strontium osmium ruthenium oxide (SrOsRuO$_{6}$) (P312, trigonal) was studied in r2SCAN meta-GGA (remark: doubtful), where its average distance from Os to its 6 nearest neighbors equals 1.909 Å.